Simulation summary

r2SCAN on r2SCAN+rVV10 geometries run on (111)-oriented bixbyite In2O3 with a bare surface, Si atom (bonded to N and 3 C) of intact adsorbed SiMe3(NMe2), adsorbate coverage of 0.56 per nm² finished: Bader charge of Si (ground state) = 2.83 e, Bader charge of Si (with the core hole, counting its charge) = 1.99 e, adsorbate's gain of Bader electrons with the core hole (which overstates the charge transfer) = 0.15
binary-encounter-Bethe (BEB) theory on G0W0 levels//ωB97X-D3(BJ) run on gaseous B(SiH3)2, name: bis(silyl)boron (remark: not checked against measurements) finished: electron energy at the peak of the ionization cross section = 58 eV